{"formula": "monoclinic Sc4SbPSe2", "sg": "P2/m", "xc": "DFT (r2SCAN)", "computed band-gap energy (incl. SOC) [eV]": 0.00}
{"formula": "tetragonal Au4Si", "sg": "I-42m", "xc": "hybrid DFT (HSE06)", "computed band-gap energy (incl. SOC) [eV]": 0.00}
{"formula": "cubic YPd2Sb", "sg": "Fm-3m", "xc": "hybrid DFT (HSE06)", "computed band-gap energy (incl. SOC) [eV]": 0.00}
{"formula": "monoclinic AgPu2F8", "sg": "C2/m", "xc": "DFT (r2SCAN)", "computed band-gap energy (incl. SOC) [eV]": 0.00}
{"formula": "rhombohedral La8SiBi3Te4", "sg": "R-3m", "xc": "r²SCAN+rVV10", "computed band-gap energy (incl. SOC) [eV]": 0.00}
{"formula": "monoclinic Na4PdU3N8", "sg": "C2/m", "xc": "DFT (r2SCAN)", "computed band-gap energy (incl. SOC) [eV]": 0.63}
{"formula": "orthorhombic Cs4TlBi3", "sg": "Pmm2", "xc": "r²SCAN+rVV10", "computed band-gap energy (incl. SOC) [eV]": 0.00}
{"formula": "monoclinic Sr2In3Sn2", "sg": "C2/m", "xc": "DFT (r2SCAN)", "computed band-gap energy (incl. SOC) [eV]": 0.00}
{"formula": "hexagonal HfZrBiAs", "sg": "P-6m2", "xc": "DFT (r2SCAN)", "computed band-gap energy (incl. SOC) [eV]": 0.00}
{"formula": "hexagonal SrRh6Sn3Si", "sg": "P-6m2", "xc": "DFT (r2SCAN)", "computed band-gap energy (incl. SOC) [eV]": 0.00}
{"formula": "tetragonal Zr2Pd2Sn", "sg": "P4/mbm", "xc": "DFT (r2SCAN)", "computed band-gap energy (incl. SOC) [eV]": 0.00}
{"formula": "HfZrTiPd4As4", "sg": "Pm", "xc": "hybrid DFT (HSE06)", "computed band-gap energy (incl. SOC) [eV]": 0.00}
{"formula": "La2TiPt3Ge4", "sg": "P-4m2", "xc": "DFT (r2SCAN)", "computed band-gap energy (incl. SOC) [eV]": 0.00}
{"formula": "Y8NiTe4Se3", "sg": "R-3m", "xc": "hybrid DFT (HSE06)", "computed band-gap energy (incl. SOC) [eV]": 0.00}
{"formula": "tetragonal Ni6SnSb", "sg": "P4/mmm", "xc": "DFT (r2SCAN)", "computed band-gap energy (incl. SOC) [eV]": 0.00}
{"formula": "rhombohedral SrCaPtAl", "sg": "R3m", "xc": "r²SCAN+rVV10", "computed band-gap energy (incl. SOC) [eV]": 0.00}
{"formula": "tetragonal YMg4Au5", "sg": "P4/mmm", "xc": "DFT (r2SCAN)", "computed band-gap energy (incl. SOC) [eV]": 0.00}
{"formula": "hexagonal ordered Mg2PtGa0.5Al0.5", "sg": "P-6m2", "xc": "DFT (r2SCAN)", "computed band-gap energy (incl. SOC) [eV]": 0.00}
{"formula": "orthorhombic Sc2NiPt", "sg": "Amm2", "xc": "DFT (r2SCAN)", "computed band-gap energy (incl. SOC) [eV]": 0.00}
{"formula": "orthorhombic AgTeS2", "sg": "Pmn21", "xc": "r²SCAN+rVV10", "computed band-gap energy (incl. SOC) [eV]": 0.00}
{"formula": "orthorhombic La5CoIrAu2", "sg": "Cmc21", "xc": "DFT (r2SCAN)", "computed band-gap energy (incl. SOC) [eV]": 0.00}
{"formula": "rhombohedral BaIr3Si7", "sg": "R-3c", "xc": "DFT (r2SCAN)", "computed band-gap energy (incl. SOC) [eV]": 0.00}
{"formula": "hexagonal Ra5Al5Pb", "sg": "P-6m2", "xc": "DFT (r2SCAN)", "computed band-gap energy (incl. SOC) [eV]": 0.00}
{"formula": "orthorhombic AgBiPtTe3", "sg": "Pnma", "xc": "hybrid DFT (HSE06)", "computed band-gap energy (incl. SOC) [eV]": 0.00}
{"formula": "tetragonal WPd12Al3", "sg": "P4/mmm", "xc": "DFT (r2SCAN)", "computed band-gap energy (incl. SOC) [eV]": 0.00}
{"formula": "orthorhombic VFeNiIr", "sg": "Pmmm", "xc": "DFT (r2SCAN)", "computed band-gap energy (incl. SOC) [eV]": 0.00}
{"formula": "tetragonal ScVSn", "sg": "P4/nmm", "xc": "DFT (r2SCAN)", "computed band-gap energy (incl. SOC) [eV]": 0.00}
{"formula": "monoclinic ordered Na1.5Li0.5SbSe3", "sg": "C2/m", "xc": "hybrid DFT (HSE06)", "computed band-gap energy (incl. SOC) [eV]": 0.00}
{"formula": "tetragonal YMg4Pt5", "sg": "P4/mmm", "xc": "DFT (r2SCAN)", "computed band-gap energy (incl. SOC) [eV]": 0.00}
{"formula": "monoclinic KTlAs2", "sg": "Pm", "xc": "hybrid DFT (HSE06)", "computed band-gap energy (incl. SOC) [eV]": 0.00}
{"formula": "tetragonal Nb5W4Rh", "sg": "P4/mmm", "xc": "DFT (r2SCAN)", "computed band-gap energy (incl. SOC) [eV]": 0.00}
{"formula": "tetragonal SrIrGeSi2", "sg": "I4mm", "xc": "DFT (r2SCAN)", "computed band-gap energy (incl. SOC) [eV]": 0.00}